First-principles data

| compound | symmetry | system | method | remark | result |
|---|---|---|---|---|---|
| indium gallium zinc oxide | R3m, rhombohedral | germanium-on-zinc substitution (GeZn), ordered cell, defect charge +2, defect density 1e20 cm⁻³, scattering by free carriers not included | PBEsol (partly with r2SCAN force constants) + T-matrix and Boltzmann transport | the same calculation in r2SCAN missed its lab check on dopants that give free carriers; the real, disordered material conducts heat much less well | mode-averaged phonon scattering rate at 0.5 THz due solely to defect-induced mass disorder 6.9e-05 ns⁻¹; mode-averaged phonon scattering rate at 1 THz due solely to defect-induced mass disorder 0.0012 ns⁻¹; mode-averaged phonon scattering rate at 1.5 THz due solely to defect-induced mass disorder 0.0071 ns⁻¹; mode-averaged phonon scattering rate at 2 THz due solely to defect-induced mass disorder 0.036 ns⁻¹; mode-averaged phonon scattering rate at 3 THz due solely to defect-induced mass disorder 0.69 ns⁻¹; mode-averaged phonon scattering rate at 4 THz due solely to defect-induced mass disorder 2.2 ns⁻¹ |
| 4H-SiC | P63mc | W on C's site, 4H polytype, hexagonal (h) C site, neutral, W relaxed off the site, like an interstitial beside a vacancy, 1e20 defects/cm³ | PBEsol (partly with r2SCAN force constants) + T-matrix and Boltzmann transport | the same calculation in r2SCAN missed its lab check; from a small supercell, whose images affect the defect strongly | mode-averaged phonon scattering rate at 2 THz due solely to defect-induced mass disorder 5.2 ns⁻¹; mode-averaged phonon scattering rate at 3 THz due solely to defect-induced mass disorder 73 ns⁻¹; mode-averaged phonon scattering rate at 4 THz due solely to defect-induced mass disorder 770 ns⁻¹; mode-averaged phonon scattering rate at 6 THz due solely to defect-induced mass disorder 110 ns⁻¹; mode-averaged phonon scattering rate at 8 THz due solely to defect-induced mass disorder 61 ns⁻¹; mode-averaged phonon scattering rate at 12 THz due solely to defect-induced mass disorder 88 ns⁻¹ |
| β-gallium(III) oxide | - | arsenic-on-oxygen substitution (AsO), 3-fold O site (bonded to 2 tetrahedral Ga), q = +1, without phonon–carrier scattering, defect density 1e20 cm⁻³ | HSE06 (partly with r2SCAN force constants) + T-matrix and Boltzmann transport | the same calculation in r2SCAN missed its lab check on dopants that give free carriers; the longest shear waves are probably too slow | mode-averaged phonon scattering rate at 1 THz due solely to defect-induced mass disorder 0.057 ns⁻¹ |
| wurtzite aluminum nitride | - | cobalt-on-aluminum substitution (CoAl), defect charge -1, spin moment 3 μ_B, concentration 1·10²⁰ cm⁻³, neglecting scattering by free electrons and holes | PBEsol (partly with r2SCAN force constants) + T-matrix and Boltzmann transport | the same calculation in r2SCAN missed its lab check on dopants that give free carriers; leaves out scattering by the defect's spin or reorientation | mode-averaged phonon scattering rate at 2 THz due solely to defect-induced mass disorder 0.21 ns⁻¹; mode-averaged phonon scattering rate at 3 THz due solely to defect-induced mass disorder 1.3 ns⁻¹; mode-averaged phonon scattering rate at 4 THz due solely to defect-induced mass disorder 6.1 ns⁻¹; mode-averaged phonon scattering rate at 6 THz due solely to defect-induced mass disorder 88 ns⁻¹; mode-averaged phonon scattering rate at 8 THz due solely to defect-induced mass disorder 50 ns⁻¹; mode-averaged phonon scattering rate at 12 THz due solely to defect-induced mass disorder 40 ns⁻¹ |